DFT results

- hexagonal Sn2Zr (P6_422, hexagonal): MACE-MPA-0 (machine-learned potential) modulus of rigidity (Hill average) 51.44 GPa, Hill Young's modulus EH 129.7 GPa, elastic stiffness coefficient c11 147.7 GPa, elastic stiffness coefficient c12 44.19 GPa, elastic stiffness coefficient c13 55.75 GPa, elastic stiffness coefficient c33 227.6 GPa
- trigonal CoF6Ru (P312, trigonal): MACE-MPA-0 (machine-learned potential) modulus of rigidity (Hill average) 26.31 GPa, Hill Young's modulus EH 67.62 GPa, elastic stiffness coefficient c11 80.75 GPa, elastic stiffness coefficient c12 36.37 GPa, elastic stiffness coefficient c13 36.95 GPa, elastic stiffness coefficient c33 90.90 GPa